Calculated properties

formula  space group  functional  result  lab value
Cu2MgSiSe4  #31  GGA-PBE  density 4.55 g/cm³; energy above competing phases 10 meV/atom; cohesive energy 3.48 eV/atom  density = 4.676 g/cm³ (orthorhombic, single crystal, calculated from X-ray cell)
thallium copper gold sulfide (TlCuAu4S3)  #72  r2SCAN+rVV10  calculated band gap 0.7 eV  -
strontium zirconium titanium selenide (Sr2ZrTiSe6)  #11  HSE06  calculated least direct gap 0.48 eV  -
barium hafnium nitride (BaHfN2)  #129  r2SCAN+rVV10  density 8.05 g/cm³; energy above competing phases -128 meV/atom; cohesive energy 6.27 eV/atom  -
manganese iron germanide (MnFeGe)  #62  r²SCAN  density 7.62 g/cm³; energy above competing phases -11 meV/atom; cohesive energy 4.08 eV/atom; states at Fermi level 0.31 per eV per atom  -
manganese(III) oxide  #148  r²SCAN  density 5.23 g/cm³; energy above competing phases 6 meV/atom; cohesive energy 5.06 eV/atom  Mn2O3 (phase not stated): density = 4.8 g/cm³, cohesive energy = 4.71 eV per atom (heats of formation)
thallium copper iron oxide (TlCuFe2O4)  #12  r²SCAN  density 5.70 g/cm³; cohesive energy 4.57 eV/atom  -
Ti-Ta-Co compound TiTaCo2  #225  GGA-PBE  volume 14 Å³/atom  -